Calculated properties

compound; space group; functional; result
CsCl-type IrAl; -; r²SCAN; "λ 0.09; share of the total EPC constant due to the three lowest-frequency phonon branches 83 %; superconducting critical temperature Tc 0.00 K; Tc (anisotropic) 0.00 K; Sommerfeld constant γ including the electron-phonon factor (1 + λ) 0.93 mJ/(K² mol of formula units); N_↑(EF) + N_↓(EF) 0.18 per eV per atom"
VWMo; I4mm; PBEsol+SOC; "λ 0.18; share of the total EPC constant due to the three lowest-frequency phonon branches 36 %; superconducting critical temperature Tc 0.00 K; Tc (anisotropic) 0.00 K; Sommerfeld constant γ including the electron-phonon factor (1 + λ) 3.5 mJ/(K² mol of formula units); N_↑(EF) + N_↓(EF) 0.41 per eV per atom"
A15 Mo3Sn; Pm-3n; PBEsol+SOC; "λ 0.44; share of the total EPC constant due to the three lowest-frequency phonon branches 14 %; superconducting critical temperature Tc 0.79 K; Tc (anisotropic) 0.85 K; McMillan Tc 0.88 K; Allen-Dynes superconducting critical temperature 0.89 K"
MgCu4Sn; F-43m; r²SCAN; "λ 0.15; share of the total EPC constant due to the three lowest-frequency phonon branches 35 %; superconducting critical temperature Tc 0.00 K; Tc (anisotropic) 0.00 K; Sommerfeld constant γ including the electron-phonon factor (1 + λ) 2.3 mJ/(K² mol of formula units); N_↑(EF) + N_↓(EF) 0.14 per eV per atom"